First-principles data

Formula; System; Method; Remark; Result
the reaction cyclo[CCCHCHCH]* → CCHCHCHC* on Pt(111); -; optB88-vdW//rev-vdW-DF2; the same calculation in rev-vdW-DF2 missed its lab check; activation barrier from the adsorbed reactant 0.48 eV
V_O–NH complex near the a-Al₂O₃/β-Ga₂O₃(2̄01) interface; 1.1 Å deep in a-Al₂O₃, measured from interface 1; DFT-r2SCAN; "one site in one model; one charge is only metastable; the glass itself may hold the carrier; the passivant doesn't stay bonded at the defect; its depth differs with its charge; the same calculation in HSE06 missed its lab check"; transition level above valence band of β-Ga2O3 (+2/+1) 0.28 eV